We ran r²SCAN on triclinic CaAg2ZnF8 in P-1 (at 300 kelvin) and found that its lattice thermal conductivity along the a axis within a single 100 nm grain is 1.6 W/(m K), its intragranular κ_lat along the b axis (grain size 100 nm) is 1.5 W/(m K) and its lattice thermal conductivity κL of an individual 100 nm crystallite along the c axis is 1.6 W/(m K).
We ran r²SCAN on rhombohedral ThNF in R-3m (at 300 kelvin) and found that its lattice thermal conductivity along the a axis within a single 100 nm grain is 6.6 W/(m K), its intragranular κ_lat along the b axis (grain size 100 nm) is 6.6 W/(m K) and its lattice thermal conductivity κL of an individual 100 nm crystallite along the c axis is 2.9 W/(m K).
We ran r²SCAN on Cu2CoSnS4 in I-42m (at 600 K) and found that its lattice thermal conductivity along the a axis within a single 100 nm grain is 2.6 W/(m K), its intragranular κ_lat along the b axis (grain size 100 nm) is 2.6 W/(m K) and its lattice thermal conductivity κL of an individual 100 nm crystallite along the c axis is 2.3 W/(m K).
We ran r2SCAN+U on monoclinic MnGaTeO6 in C2/c (at 600 kelvin) and found that its lattice thermal conductivity along the a axis within a single 100 nm grain is 4.2 W/(m K), its intragranular κ_lat along the b axis (grain size 100 nm) is 3.2 W/(m K) and its lattice thermal conductivity κL of an individual 100 nm crystallite along the c axis is 2.7 W/(m K).
When orthorhombic CsCuO2 in Cmcm (at 300 kelvin) is calculated with r²SCAN, the lattice thermal conductivity along the a axis within a single 100 nm grain is 0.75 W/(m K), the intragranular κ_lat along the b axis (grain size 100 nm) is 0.86 W/(m K) and the lattice thermal conductivity κL of an individual 100 nm crystallite along the c axis is 11 W/(m K).
We ran r²SCAN on La2MgHfO6 in P21/c (at 300 K) and found that its lattice thermal conductivity along the a axis within a single 100 nm grain is 2.6 W/(m K), its intragranular κ_lat along the b axis (grain size 100 nm) is 2.4 W/(m K) and its lattice thermal conductivity κL of an individual 100 nm crystallite along the c axis is 2.7 W/(m K).
When orthorhombic BaLu2O4 in Pnma (at 300 kelvin) is calculated with r²SCAN, the lattice thermal conductivity along the a axis within a single 100 nm grain is 3.3 W/(m K), the intragranular κ_lat along the b axis (grain size 100 nm) is 7.7 W/(m K) and the lattice thermal conductivity κL of an individual 100 nm crystallite along the c axis is 2.8 W/(m K).
We ran r²SCAN on rhombohedral MgZnTi2O6 in R3 (at 600 kelvin) and found that its lattice thermal conductivity along the a axis within a single 100 nm grain is 3.0 W/(m K), its intragranular κ_lat along the b axis (grain size 100 nm) is 3.0 W/(m K) and its lattice thermal conductivity κL of an individual 100 nm crystallite along the c axis is 2.5 W/(m K).
We ran r²SCAN on trigonal KGaPH in P3m1 (at 600 kelvin) and found that its lattice thermal conductivity along the a axis within a single 100 nm grain is 2.2 W/(m K), its intragranular κ_lat along the b axis (grain size 100 nm) is 2.2 W/(m K) and its lattice thermal conductivity κL of an individual 100 nm crystallite along the c axis is 1.4 W/(m K).
We ran r²SCAN on RbScO2 in R-3m (at 600 K) and found that its lattice thermal conductivity along the a axis within a single 100 nm grain is 3.9 W/(m K), its intragranular κ_lat along the b axis (grain size 100 nm) is 3.9 W/(m K) and its lattice thermal conductivity κL of an individual 100 nm crystallite along the c axis is 2.0 W/(m K).
We ran r2SCAN+rVV10 on tetragonal CdIn2SiAs4 in I-42m (at 300 kelvin) and found that its lattice thermal conductivity along the a axis within a single 100 nm grain is 3.7 W/(m K), its intragranular κ_lat along the b axis (grain size 100 nm) is 3.7 W/(m K) and its lattice thermal conductivity κL of an individual 100 nm crystallite along the c axis is 3.0 W/(m K).
We ran r2SCAN+U on triclinic Co2GeO3 in P-1 (at 600 kelvin) and found that its lattice thermal conductivity along the a axis within a single 100 nm grain is 2.1 W/(m K), its intragranular κ_lat along the b axis (grain size 100 nm) is 1.6 W/(m K) and its lattice thermal conductivity κL of an individual 100 nm crystallite along the c axis is 2.2 W/(m K).
We ran r2SCAN+U on monoclinic MgNiGe2O6 in C2/c (at 300 kelvin) and found that its lattice thermal conductivity along the a axis within a single 100 nm grain is 4.4 W/(m K), its intragranular κ_lat along the b axis (grain size 100 nm) is 3.6 W/(m K) and its lattice thermal conductivity κL of an individual 100 nm crystallite along the c axis is 6.4 W/(m K).
We ran r2SCAN+rVV10 on monoclinic BaAgAuGeS4 in C2 (at 300 kelvin) and found that its lattice thermal conductivity along the a axis within a single 100 nm grain is 0.78 W/(m K), its intragranular κ_lat along the b axis (grain size 100 nm) is 0.60 W/(m K) and its lattice thermal conductivity κL of an individual 100 nm crystallite along the c axis is 1.0 W/(m K).
When tetragonal CuBO2 in I-42d (at 300 kelvin) is calculated with r²SCAN, the lattice thermal conductivity along the a axis within a single 100 nm grain is 4.2 W/(m K), the intragranular κ_lat along the b axis (grain size 100 nm) is 4.2 W/(m K) and the lattice thermal conductivity κL of an individual 100 nm crystallite along the c axis is 4.6 W/(m K).
When orthorhombic Sr2LaNbN4 in Pmn2_1 (at 300 kelvin) is calculated with r²SCAN, the lattice thermal conductivity along the a axis within a single 100 nm grain is 4.3 W/(m K), the intragranular κ_lat along the b axis (grain size 100 nm) is 2.7 W/(m K) and the lattice thermal conductivity κL of an individual 100 nm crystallite along the c axis is 5.8 W/(m K).
We ran r²SCAN on tetragonal Eu2MgSi2O7 in P-42_1m (at 300 kelvin) and found that its lattice thermal conductivity along the a axis within a single 100 nm grain is 1.8 W/(m K), its intragranular κ_lat along the b axis (grain size 100 nm) is 1.8 W/(m K) and its lattice thermal conductivity κL of an individual 100 nm crystallite along the c axis is 1.1 W/(m K).
We ran r2SCAN+rVV10 on tetragonal In2SeS2 in I4_1md (at 300 kelvin) and found that its lattice thermal conductivity along the a axis within a single 100 nm grain is 1.1 W/(m K), its intragranular κ_lat along the b axis (grain size 100 nm) is 1.1 W/(m K) and its lattice thermal conductivity κL of an individual 100 nm crystallite along the c axis is 0.84 W/(m K).
When rhombohedral CaZrO3 in R-3 (at 300 kelvin) is calculated with r²SCAN, the lattice thermal conductivity along the a axis within a single 100 nm grain is 6.7 W/(m K), the intragranular κ_lat along the b axis (grain size 100 nm) is 6.7 W/(m K) and the lattice thermal conductivity κL of an individual 100 nm crystallite along the c axis is 4.8 W/(m K).
We ran r²SCAN on monoclinic HoNbO4 in C2/c (at 600 kelvin) and found that its lattice thermal conductivity along the a axis within a single 100 nm grain is 2.6 W/(m K), its intragranular κ_lat along the b axis (grain size 100 nm) is 2.1 W/(m K) and its lattice thermal conductivity κL of an individual 100 nm crystallite along the c axis is 2.6 W/(m K).
We ran r2SCAN+rVV10 on monoclinic MgHgSe2 in Cm (at 300 kelvin) and found that its lattice thermal conductivity along the a axis within a single 100 nm grain is 0.46 W/(m K), its intragranular κ_lat along the b axis (grain size 100 nm) is 0.98 W/(m K) and its lattice thermal conductivity κL of an individual 100 nm crystallite along the c axis is 0.45 W/(m K).
We ran r2SCAN+U on ScGa2MoO6 in C2/c (at 300 K) and found that its lattice thermal conductivity along the a axis within a single 100 nm grain is 7.2 W/(m K), its intragranular κ_lat along the b axis (grain size 100 nm) is 8.6 W/(m K) and its lattice thermal conductivity κL of an individual 100 nm crystallite along the c axis is 12 W/(m K).
We ran r2SCAN+rVV10 on Sr4CaS5 in I4/mmm (at 600 K) and found that its lattice thermal conductivity along the a axis within a single 100 nm grain is 3.2 W/(m K), its intragranular κ_lat along the b axis (grain size 100 nm) is 3.2 W/(m K) and its lattice thermal conductivity κL of an individual 100 nm crystallite along the c axis is 2.0 W/(m K).
We ran r2SCAN+rVV10 on orthorhombic CsGdHgSe3 in Cmcm (at 300 kelvin) and found that its lattice thermal conductivity along the a axis within a single 100 nm grain is 1.1 W/(m K), its intragranular κ_lat along the b axis (grain size 100 nm) is 0.37 W/(m K) and its lattice thermal conductivity κL of an individual 100 nm crystallite along the c axis is 0.91 W/(m K).
We ran r²SCAN on gamma-MnSe (at 300 kelvin) and found that its lattice thermal conductivity along the a axis within a single 100 nm grain is 4.6 W/(m K), its intragranular κ_lat along the b axis (grain size 100 nm) is 4.6 W/(m K) and its lattice thermal conductivity κL of an individual 100 nm crystallite along the c axis is 5.0 W/(m K).
We ran r²SCAN on monoclinic ScAsO3 in C2/c (at 600 kelvin) and found that its lattice thermal conductivity along the a axis within a single 100 nm grain is 2.5 W/(m K), its intragranular κ_lat along the b axis (grain size 100 nm) is 1.7 W/(m K) and its lattice thermal conductivity κL of an individual 100 nm crystallite along the c axis is 2.7 W/(m K).
When tetragonal LaAgMo2O8 in I-4 (at 600 kelvin) is calculated with r²SCAN, the lattice thermal conductivity along the a axis within a single 100 nm grain is 1.1 W/(m K), the intragranular κ_lat along the b axis (grain size 100 nm) is 1.1 W/(m K) and the lattice thermal conductivity κL of an individual 100 nm crystallite along the c axis is 1.0 W/(m K).
When NASICON-type BaTi4(PO4)6 (at 300 kelvin) is calculated with r²SCAN, the lattice thermal conductivity along the a axis within a single 100 nm grain is 1.6 W/(m K), the intragranular κ_lat along the b axis (grain size 100 nm) is 1.6 W/(m K) and the lattice thermal conductivity κL of an individual 100 nm crystallite along the c axis is 1.9 W/(m K).
We ran r²SCAN on orthorhombic SrGeS2 in Pmc2_1 (at 600 kelvin) and found that its lattice thermal conductivity along the a axis within a single 100 nm grain is 1.3 W/(m K), its intragranular κ_lat along the b axis (grain size 100 nm) is 0.96 W/(m K) and its lattice thermal conductivity κL of an individual 100 nm crystallite along the c axis is 0.87 W/(m K).
We ran r²SCAN on rhombohedral CaBiO3 in R3 (at 600 kelvin) and found that its lattice thermal conductivity along the a axis within a single 100 nm grain is 1.8 W/(m K), its intragranular κ_lat along the b axis (grain size 100 nm) is 1.8 W/(m K) and its lattice thermal conductivity κL of an individual 100 nm crystallite along the c axis is 1.4 W/(m K).
When wurtz-stannite Li2CdSiS4 (at 300 kelvin) is calculated with r²SCAN, the lattice thermal conductivity along the a axis within a single 100 nm grain is 3.0 W/(m K), the intragranular κ_lat along the b axis (grain size 100 nm) is 1.5 W/(m K) and the lattice thermal conductivity κL of an individual 100 nm crystallite along the c axis is 2.5 W/(m K).
When trigonal BaGeV2O8 in P-3 (at 300 kelvin) is calculated with r²SCAN, the lattice thermal conductivity along the a axis within a single 100 nm grain is 2.4 W/(m K), the intragranular κ_lat along the b axis (grain size 100 nm) is 2.4 W/(m K) and the lattice thermal conductivity κL of an individual 100 nm crystallite along the c axis is 1.4 W/(m K).